First-principles data

At the MACE-MPA-0 (machine-learned potential) level, Rh3Pd2Ni2 in R3m shows a formation energy per atom of 0.05 eV atom⁻¹. At the PET-OMat-S (machine-learned potential) level, orthorhombic ordered Hf₀.₂₅Zr₀.₇₅ in Pmmm shows a formation energy per atom of 0.04 eV atom⁻¹.